a free-standing (110) film of 6 cation layers cut from tetragonal (P42/nmc) HfO2, indexed on a 3.6 × 3.6 × 5.2 Å cell, with 2 HCl taken up on each face per 26 Å² cell; LDA on r2SCAN+rVV10 geometries (remark: not checked against measurements; it may have no barrier to the lower form; the bare film was held to its symmetry; only metastable); energy change from the bare film (per HCl taken up, negative if favorable): -2.034 eV
slab model of the orthorhombic Pca21 ZrO2 (111) surface (free-standing, 2 cation layers), polarization along c, H2O adsorbed on both sides, 4 per side per 46 Å² surface cell; LDA on r2SCAN+rVV10 geometries (remark: the same calculation in r2SCAN+rVV10 missed its lab check; includes the effect of the field from its faces' net charge); energy change from the bare film (per H2O taken up, negative if favorable): -1.484 eV
slab model of the orthorhombic Pca21 Hf0.5Zr0.5O2 (011) surface (free-standing, 8 cation layers), polar axis: c, ordering: alternate Hf/Zr planes, positive-face adsorbate: F⁻, negative-face adsorbate: H⁺, coverage: 1 of each per 37 Å² cell; HSE06 on r2SCAN+rVV10 geometries (remark: not checked against measurements; rough, as the bare film leaves this phase); energy change from the bare film (per pair of charges put on the faces, taking up HF, negative if favorable): -1.346 eV
a free-standing (0001) film of 6 cation layers cut from wurtzite (P63mc) ZnO, 2×2 cell, with 2 × (Cl⁻ added on the positive face and H⁺ added on the negative face) per 36 Å² cell; PBEsol on r2SCAN+rVV10 geometries (remark: not checked against measurements; rough, as the bare film leaves this phase); energy change from the bare film (per pair of charges put on the faces, taking up HCl, negative if favorable): -3.320 eV